Computed values

We ran r²SCAN on Zn(NO3)2 (R-3) and found that its Pugh's ratio B/G is 2.47, its longitudinal wave speed cL is 4.72 km/s, its S-wave velocity VS is 2.42 km/s, its mean sound velocity vm is 2.71 km/s, its Debye temperature TD is 360 K and its minimal lattice thermal conductivity (k_min) is 1.1 W/mK.
We ran r²SCAN on B2CrNb (Amm2) and found that its mean net atomic charge of Nb from Bader analysis is 1.23 e, its mean net atomic charge of Cr from Bader analysis is 0.68 e and its mean net atomic charge of B from Bader analysis is -0.96 e.
When cesium pentatitanate (Cs2Ti5O11) (C2/m) is calculated with r2SCAN+SOC, the electronic band gap at the r2SCAN+SOC level is 3.43 eV.
We ran HSE on BFO4Pb3 (Pbcm) and found that its calculated band-gap energy is 3.15 eV.
When GaHfIrRu (F-43m) is calculated with HSE, the calculated direct band gap is 0.19 eV, the calculated band gap with SOC is 0.07 eV and the calculated Eg^dir (with SOC) is 0.13 eV.
We ran r2SCAN+U on O6PbPuRh (P-31c) and found that its electric field gradient Vzz at Pb is -12.5 ×10²¹ V/m², its asymmetry parameter η of the Pb EFG tensor is 0.00, its electric field gradient Vzz at Rh is -3.53 ×10²¹ V/m², its asymmetry parameter η of the Rh EFG tensor is 0.00, its electric field gradient Vzz at O is -7.18 ×10²¹ V/m² and its asymmetry parameter η of the O EFG tensor is 0.64.
We ran r²SCAN on CaCu3F12Li4 (Im-3) and found that its depth of the opposite-spin valence-band top below the VBM is 0.21 eV.
We ran r2SCAN+U on SmBiNi2O6 (R3) and found that its size of the spin moment μS per nickel atom with spin-orbit interaction, neglecting 4f moments is 1.68 μ_B.
When Ba2O6PoTi (Fm-3m) is calculated with HSE, the calculated band-gap energy is 3.37 eV.
When BiPSi (Pc) is calculated with r2SCAN+rVV10, the electric field gradient Vzz at Si is -0.52 ×10²¹ V/m², the asymmetry parameter η of the Si EFG tensor is 0.63, the electric field gradient Vzz at Bi is -30.3 ×10²¹ V/m², the asymmetry parameter η of the Bi EFG tensor is 0.08, the size of the Bi NMR quadrupolar coupling CQ is 309 MHz and the highest NQR transition frequency for Bi is 51.4 MHz.
When tetragonal MoO6Pr2 (I41/acd) is calculated with r²SCAN (remark: 4f levels left out), the energy above the convex hull is 0.0 meV atom⁻¹ and the D_calc is 5.97 g cm⁻³.
When NiO8Tc2Tl (C2/m) is calculated with r2SCAN+U, the calculated band gap with SOC is 0.00 eV.
When Ge2ScZr (Amm2) is calculated with r²SCAN, the stiffness coefficient c11 is 209 GPa, the stiffness coefficient c12 is 95.9 GPa, the stiffness coefficient c13 is 29.8 GPa, the stiffness coefficient c22 is 195 GPa, the stiffness coefficient c23 is 52.1 GPa and the stiffness coefficient c33 is 260 GPa.
When C12H15ClO3 (P-1) is calculated with r2SCAN+rVV10 shifted to the HSE06 gap, the principal index of refraction at λ = 589 nm with vibration direction 34° from c is 1.59, the RI at 589 nm (vibration direction 27° from b) is 1.80 and the index of refraction at 52° to the a-axis for a wavelength of 589 nm is 1.98.
When Ag2F6PdSr (P21/c) is calculated with r²SCAN, the energy above the convex hull is 58 meV atom⁻¹, the cohesion energy is 3.81 eV per atom and the D_calc is 5.64 g cm⁻³.
When NRhSr (P42/mmc) is calculated with r²SCAN (remark: metallic, and in good metals electrons carry most of the heat), the Pugh's ratio B/G is 2.12, the longitudinal wave speed cL is 5.33 km/s, the S-wave velocity VS is 2.87 km/s, the mean sound velocity vm is 3.20 km/s, the Debye temperature TD is 361 K and the minimal lattice thermal conductivity (k_min) is 0.88 W/mK.
We ran r²SCAN on CaMg2Sn2 (P4/nmm) and found that its DOS at EF is 0.13 per eV per atom.
When Se4SrTb2 (Pnma) is calculated with r2SCAN+rVV10, the mean net atomic charge of Sr from Bader analysis is 1.54 e, the mean net atomic charge of Tb from Bader analysis is 1.89 e and the mean net atomic charge of Se from Bader analysis is -1.33 e.
When La4RuCd (F-43m) is calculated with r²SCAN, the mean net atomic charge of La from Bader analysis is 0.78 e, the mean net atomic charge of Ru from Bader analysis is -1.93 e and the mean net atomic charge of Cd from Bader analysis is -1.13 e.
We ran r²SCAN on Ag12Zn3Ga (P4/mmm) and found that its atomic volume is 16.6 A^3/atom.
We ran r2SCAN+U on CrCu3F12Rb2 (C2/m) and found that its nearest-neighbour bond length d(Cr–F) is 1.82 Å, its nearest-neighbour bond length d(Cu–F) is 1.90 Å and its nearest-neighbour bond length d(Rb–F) is 2.92 Å.
We ran r²SCAN on GaRuZn2 (P21/m) and found that its intraband plasma frequency is 3.94 eV, its vF,rms is 5.72 ×10⁵ m/s, its ρλ is 18.9 ×10⁻¹⁶ Ω m², its lowest free-carrier plasma energy is 2.64 eV, its maximum plasma frequency is 5.22 eV and its ρλ product along the best axis is 11.5 ×10⁻¹⁶ Ω m².
When CrO6PtRh (P-31c) is calculated with r²SCAN, the absolute value of the spin moment μS at the Cr site (SOC included) is 1.87 μ_B, the absolute value of the spin moment μS at the Rh site (SOC included) is 0.36 μ_B and the net spin moment μS from a spin-orbit calculation is 1.04 μB per formula unit.
We ran r²SCAN on AgCsF6Si (P312) and found that its mn* parallel to the (001) plane is 0.66 m0 and its me*[001] is 0.80 m0.